Ba2Pd2In (space group Fdd2) by r2SCAN → cell volume per atom 29 Å3/atom
AlSbO₃ (space group R3̄, rhombohedral) by HSE06+D3 → computed band gap 3.7 eV
GaZrIr₂ (space group Fm3̄m, cubic) by r2SCAN → cell volume per atom 16 Å3/atom
ZnNi₃CoLa (space group P6̄m2, hexagonal) by r2SCAN → maximum local magnetic moment 1.69 μ_B, μ0M 0.27 T, abs(P(EF)) 41 %
dolomite-type MgSnB₂O₆ by r2SCAN → mass per unit volume 4.52 g/cc, energy relative to the most stable decomposition products -30 meV atom⁻¹, atomization energy per atom 5.96 eV atom⁻¹
AlZr₂Sb₃ (space group P4̄m2, tetragonal), (001) facet by r2SCAN+rVV10 → vacuum work function 4.8 eV
Ti3Nb2Ge3 (space group P3) by r2SCAN (remark: the magnetic order is undecided) → maximum local magnetic moment 0.19 μ_B, μ0M 0.06 T, abs(P(EF)) 28 %, energy of the lowest non-ferromagnetic order relative to the ferromagnetic state 2 meV per magnetic atom
barium aluminum sulfide (space group Cccm, orthorhombic) by HSE06 → computed band gap 4.8 eV [lab value: BaAl2S4 (cubic, Pa-3): band gap = 4.1 eV]
NiLaAsO (space group P4/nmm, tetragonal), (101) facet, spin-paired calculation by PBE → vacuum work function 3.9 eV
10-micron-thick 4H-BP at a doping level of 1e16/cm³ by VASP (mBJ) → BV 462 V, E-field for an electron avalanche coefficient of 10⁴ cm⁻¹ 1.34 MV/cm
AuLaSi (space group P6̄m2, hexagonal), (112̄1) facet by r2SCAN+rVV10 → E_surf 1.4 J m⁻²
ScZnKTe₃ (space group Cmcm, orthorhombic) by r2SCAN → computed band gap 1.3 eV